Within transition-state theory on RPBE//r2SCAN+rVV10, the reaction O-SnBr3* + H2O → O-SnBr2(OH)* + HBr (co-reactant's ligand exchange; following O-H* + SnBr4 → O-SnBr3* + HBr; the grafted Sn is bonded to three O of the surface) on amorphous InGaZnO₄ surface with an OH density of 6.9 nm⁻² (A = 1.16 nm² per surface cell) (remark: r2SCAN+rVV10 missed its lab check on barriers; a lower path may exist; one patch of a glass that a learned potential made; other bonds change too; the barrier may be largely the molecule's release from another site; the saddle may be that of another motion; this method's largest rise lies between other states) is found to have a log10(k/s⁻¹) from the adsorbed state at 400 °C of 4.2.
Be_i at the 30° Ga-core Shockley partial in GaAs (#216) (Burgers vector 1/6⟨112⟩, line along ⟨110⟩, glide plane (111), core structure: glide set, with its core atoms paired along the line, one defect per 16.0 Å of line) was studied in r2SCAN meta-GGA, where its shortest interatomic distance from Be in the bulk crystal (charge state +2) equals 2.41 Å and its Löwdin partial charge of Be in the bulk for the +2 charge state equals 1.48 e.
Within DFT (PBEsol), the band of the skeletal bend at Si bonded to three F and Ir (the lower in wavenumber of 2 such; 2 modes per cell) at the reacting site before the step F* + SiF3* → SiF4 (earlier: SiF4 dissociates at its bond to F) on adsorbate-free Ir(111) (in-plane cell area of 1.0 nm²) (remark: not checked against measurements) is found to have an IR intensity per cell with the field normal to the surface of 0.0 km/mol.
Within r2SCAN meta-GGA, Zn substituting for Al at the Σ3 (111)[1-10] symmetric tilt grain boundary in CsCl-type RhAl (most stable site, one solute atom per 0.61 nm²) is found to have a d_min(Zn-Al) at the Zn solute of 2.34 Å, a d_min(Zn-Rh) at the Zn solute of 2.51 Å and a Voronoi volume of the Zn solute of 13.8 Å^3.
the gas-phase dissociative ionization e⁻ + Cr(CO)5(CNMe) → Cr(CO)5 + CNMe⁺ + 2 e⁻ (CNMe: methyl isocyanide) was studied in r2SCAN-D4//ωB97X-D3(BJ), where its minimum energy thermochemically required for the reaction at 0 K equals 13.14 eV.
The Bi_Si-Sb_Si associate in diamond cubic Si (#227) (μ_tot(q = +2) = 0 μB, μ_tot(q = +1) = 1 μB) was studied in HISS (remark: the pair isn't bound at some charges; from an extrapolated curve; such barriers missed their lab check, and real ones can be far lower), where its classical barrier for hole capture at charge state +1 (configuration-coordinate diagram) equals 1.71 eV.
An N atom (in C6H16HfN2O; bonded to 2 C and Hf; N-C 1.45 Å, N-Hf 2.05 Å) of the adsorbed product of the step O-Hf(NEtMe)3* + O → O-HfO(NEtMe)2* + NEtMe (earlier: Hf(NEtMe)4 binds at O-H and loses NEtMe as HNEtMe) on α-cristobalite SiO₂(101) surface with 4.9 single silanol groups per nm² (0.61 nm⁻² coverage) was studied in r2SCAN ΔSCF on r2SCAN+rVV10 geometries (remark: its lab check passed, but had no case like this; the product may have lower forms), where its N 1s binding energy (referenced to the vacuum level of the adsorbate-free surface, calibrated to one measured line) equals 403.54 eV.
Sn(NMe2)4 adsorbed on bare wurtzite ZnO(10-10) (molecularly adsorbed at 0.75 per nm²) was studied in r2SCAN+rVV10, where its shortest bond length between an Sn atom of the adsorbate and an O atom of the surface equals 2.09 Å, its shortest bond length between an N atom of the adsorbate and an Zn atom of the surface equals 1.98 Å, its largest Sn-N bond length change upon adsorption equals 0.241 Å, its largest C-N bond length change upon adsorption equals 0.028 Å and its largest C-H bond length change upon adsorption equals 0.011 Å.
Within r2SCAN molecular dynamics, one impact of a neutral 35 eV Ar atom on bare Ru(0001) (incident along the normal, on a line that passes 0.77 Å from Ru at the top and 1.30 Å from Ru 2.0 Å below the top, slab at 0 K, depths below the host's highest atom, negative above it) (remark: one trajectory, not a mean) is found to have a depth coordinate of the projectile at time 29.5 fs of -0.96 Å, a depth coordinate of the projectile at time 38.6 fs of -1.01 Å, a depth coordinate of the projectile at time 56.1 fs of -1.92 Å, a depth coordinate of the projectile at time 64 fs of -2.45 Å, a depth coordinate of the projectile at time 71.7 fs of -2.98 Å and a depth coordinate of the projectile at time 87.1 fs of -4.04 Å.
Within G0W0@ωB97X-D3(BJ)//ωB97X-D3(BJ), gaseous Te(SiMe3)Cl (name: chloro(trimethylsilyl)tellurium) (remark: not checked against measurements) is found to have an IE of occupied level 8, numbered from the top with degenerate levels merged of 14.8 eV, an IE of occupied level 9, numbered from the top with degenerate levels merged of 15.8 eV, an IE of occupied level 10, numbered from the top with degenerate levels merged of 19.2 eV, an IE of occupied level 11, numbered from the top with degenerate levels merged of 22.4 eV, an IE of occupied level 12, numbered from the top with degenerate levels merged of 23.3 eV and an IE of occupied level 13, numbered from the top with degenerate levels merged of 24.8 eV.
Zn-site-doped ZnO (P63mc, [P]/([P]+[Zn]) = 2.78%, N_P = 1.2×10²¹ cm⁻³) (periodic charge-neutral dopants, lattice of the undoped crystal from r2SCAN, site point group m, no spin-orbit coupling) was studied in HSE06 on r2SCAN geometries (remark: not checked against measurements; another form is close in energy, and other methods may prefer it), where its E_F relative to the CB edge (undoped host, equal number of excess electrons, jellium countercharge) equals 1.214 eV.
Within rev-vdW-DF2, the reaction Sc(N(CH3)2)3* → Sc(N(CH3)2)2* + N(CH3)2* on Al/Sc-terminated Al3Sc(111) precovered with 5.4 C2H5 per nm² (2.03 nm² cell) (remark: this method missed its lab check on clean surfaces' barriers; the layer rearranges into a higher form than its reference, and a lower one may exist) is found to have an energy barrier for the surface reaction from the adsorbed initial state of 1.95 eV and an E_TS − E(gas-phase reactant) of 0.99 eV.
Within r2SCAN meta-GGA, a Ga atom (neighbours O at 1.83, 1.84, 1.89 and 1.91 Å; nearest metal Zn at 3.09 Å; 4.34 Å from the defect) at an O vacancy with one H 2.1 Å away (charge 0; as H on metal; the missing O was bonded to 1 Ga and 3 Zn; the metals nearest to the vacant site are Ga at 1.7 Å, Zn at 2.1 Å, Zn at 2.4 Å, Zn at 2.4 Å and Zn at 3.3 Å) in amorphous Ga-Zn oxide (Ga:Zn = 1:2) (remark: not checked against measurements; a learned potential made the glass; it may ionize in a larger cell; this method's Ga and In couplings were 30 to 70% too small in two measured radicals; the isotropic part lacks core polarization; this form is never the stable one in HSE06) is found to have an isotropic ⁶⁹Ga hyperfine interaction A_iso of 130 MHz, a ⁶⁹Ga hyperfine tensor eigenvalue closest to zero of 127 MHz, a principal ⁶⁹Ga HFCC (middle in magnitude) of 127 MHz and a largest-magnitude ⁶⁹Ga A-tensor principal component of 137 MHz.
The band of the in-plane vibration of H bonded to three Mo (mixed with the up-and-down vibration of H bonded to three Mo; the higher in wavenumber of 2 such; 2 modes per cell) at the reacting site after the step H2 → H* + H* (H2 dissociates at a bond to H) on Mo(110) bearing 0.5 ML O at threefold hollow sites in a (2×1) arrangement (in-plane cell area of 1.1 nm²) was studied in DFT (PBEsol) (remark: not checked against measurements; the product may have lower forms), where its IR intensity per cell with the field normal to the surface equals 1.3 km/mol.
A surface Pt atom (bonded to 11 Pt, and to Al of the adsorbate; 2.2 Å below the adsorbate-free surface's top heavy atom; one of 3 alike) beside the adsorbed product of the step AlMe2* → AlMe* + Me* (earlier: AlMe3 monomer dissociates at its bond to Me) on adsorbate-free Pt(111) (0.94 nm⁻² coverage) was studied in r2SCAN ΔSCF on r2SCAN+rVV10 geometries (remark: its lab check passed, but had no case like this; one Me had left the Al atom beforehand, which the equation doesn't show; the program warned about the relaxation's electronic state; the product may have lower forms), where its Pt 4f7/2 core-level binding energy (CLBE, Fermi-level reference, aligned to one measured peak) equals 71.12 eV, its Pt 4f7/2 CLS relative to the substrate component equals 0.06 eV, its Pt 4f7/2 initial-state shift vs. the substrate line equals 0.02 eV and its final-state (screening) contribution to the Pt 4f7/2 binding energy shift from the substrate line equals 0.04 eV.
Within G0W0@ωB97X-D3(BJ)//ωB97X-D3(BJ), gaseous ZnEt2(py) (name: diethyl(pyridine)zinc) (remark: not checked against measurements) is found to have an IE of occupied level 26, numbered from the top with degenerate levels merged of 23.0 eV, an IE of occupied level 27, numbered from the top with degenerate levels merged of 24.8 eV, an IE of occupied level 28, numbered from the top with degenerate levels merged of 25.8 eV and an IE of occupied level 29, numbered from the top with degenerate levels merged of 29.7 eV.